DFT results

Crystal, Space group, Case, Functional, Result
TaLaCa2O6, "R-3, no. 148", (0001) in-plane biaxial strain of -1.6%, r2SCAN, elastic strain energy 7.329 meV per atom; mean in-plane normal stress in the tension-positive convention -5.148 GPa
α-cadmium(II) sulfate, -, -, HSE06, theoretical E_g 5.25 eV